* Al4Pd2Ca2SiGe [Amm2, no. 38]: DFT-LDA (remark: doubtful: it includes the strain energy of another functional's geometry) energy of mixing from CaPdAl2Ge and CaPdAl2Si in the I4mm structure 0.450 meV/atom